Calculated properties

## HfTiN (space group P4/nmm)
DFT (r2SCAN) results
max. atomic moment: 0.41 μB
J_s: 0.00 T
magnitude of the spin polarization at the Fermi level: 0.00 %
min(E_non-FM) − E_FM: -9 meV per magnetic atom

## InCa2AsN4 (space group Pmn21)
hybrid DFT (HSE06) results
heat of formation: -0.40 eV atom⁻¹

## α-Mg2C3, (011) slab
DFT (r2SCAN) results
ionization energy: 3.66 eV

## Co3Lu (space group Pm-3m)
DFT (r2SCAN) results
density: 10.54 g/cm^3
signed distance to the hull of all other phases (positive above): 285 meV per atom
atomization energy per atom: 4.51 eV atom⁻¹
density of states at the Fermi level: 0.69 per eV per atom

## β-ThSi2
RPBE results
RPBE adsorption energy of H: 0.11 eV
RPBE adsorption energy of Cl: -1.47 eV

## AuLaTe2 (space group Pbcm)
r2SCAN+rVV10 results
magnetization M: 0.00 μB per atom

## ZrSi2O6 (space group C2/c)
hybrid DFT (HSE06) results
smallest vertical energy difference, up to 5 eV, between the electron band and the next band near the conduction band edge in HSE06: 0.00 eV

## hexagonal TiZnO3
HSEsol results
heat of formation: -2.62 eV atom⁻¹
experimental value: formation enthalpy -309.1 kcal/mol (298 K)

## Sn16Cd15MnAs24P8 (space group P1)
r2SCAN+rVV10 results
bulk elastic modulus: 60 GPa

## GaSc3O6 (space group R-3)
DD-r2SCANH with spin-orbit coupling results
offset of the lowest direct gap above the band gap computed with DD-r²SCANH: 0.11 eV

## YGeSi (space group Cmcm)
DFT (r2SCAN) results
bulk elastic modulus: 83 GPa

## Sc4Mg3Cu (space group P4/mmm), (110) surface
DFT (r2SCAN) results
surface energy per unit area: 1.18 J/m2